## an interstitial O2 molecule in amorphous In-Zn oxide (In:Zn = 2:1), mean over sites beside voids
r2SCAN results
remark: a learned potential made the glass; not checked against measurements, and a related check on crystals missed
effective correlation energy U: 0.26 eV

## nitrogen substituting for oxygen in amorphous indium gallium oxide with In:Ga = 1:2, in place of an O atom that had three Ga nearest neighbors at 1.88, 1.91 and 1.95 Å
DD-PBE0 results
remark: a learned potential made the glass; not checked against measurements, and a related check on crystals missed; a single hole may be bound too weakly; one site in one model
effective correlation energy U: 0.09 eV

## interstitial-type H defect near the boundary of non-crystalline Al2O3 on non-crystalline InGa3Zn2O8, z = 1.3 Å into a-InGa3Zn2O8 (z = 0 at interface 2), nearest bonded atoms 1 O at q = +1, 1 Ga and 1 In at q = -1
TASK results
remark: one site in one model; not converged with the cell's size; its depth differs with its charge; the same calculation in HSE06 missed its lab check
effective correlation energy U (charge 0): -3.64 eV

## substitutional N at the O site in a-InGaZnO with In:Ga:Zn = 4:1:1, in place of an O atom that had three In nearest neighbors at 2.11, 2.11 and 2.11 Å
DD-PBE0 results
remark: a learned potential made the glass; not checked against measurements, and a related check on crystals missed; a single hole may be bound too weakly; one site in one model; may include the glass's own relaxation
effective correlation energy U: 0.50 eV